{"formula": "InGaBi2", "sg": "P-4m2", "xc": "r2SCAN+rVV10", "mean density of states in a window of roughly ±0.2 eV centred on E_F [states/eV per atom]": 0.068}
{"formula": "Cu2Sn", "sg": "P-3m1, #164", "xc": "HSE06", "mean density of states in a window of roughly ±0.2 eV centred on E_F [states/eV per atom]": 0.242}
{"formula": "CuAl4Si", "sg": "R-3m", "case": "on the lattice of PtAl4Si", "xc": "HSE06", "remark": "doubtful: the k-mesh, or the interpolation on it, may be too coarse", "mean density of states in a window of roughly ±0.2 eV centred on E_F [states/eV per atom]": 0.288}
{"formula": "LuSi", "sg": "Cmcm", "xc": "LDA (VWN)", "mean density of states in a window of roughly ±0.2 eV centred on E_F [states/eV per atom]": 0.473, "mean carrier speed at the Fermi energy [10⁵ m/s]": 4.869}